Calculated properties

Compound & Case & Method & Remark & Incremental reaction energy per added molecule (2.09 → 2.61 nm⁻², negative if exothermic) [eV] \\
\hline
uncoated rutile-phase TiO$_{2}$(110) & ordered monolayer of the thiol C6H5F9S (R-SH → RS* + H*, R = 1H,1H,2H,2H-perfluorohexyl, H* on a surface anion) & BEEF-vdW on rev-vdW-DF2 geometries & not checked against measurements; sensitive to the slab's thickness; a small difference, which magnifies errors & -0.6 \\